First-principles data

BaYbLuNiO5 (Imm2, orthorhombic)
functional: PBEsol
remark: doubtful
BaYb2NiO5–BaLu2NiO5 mixing energy (Immm endmembers as reference): -0.131 meV per atom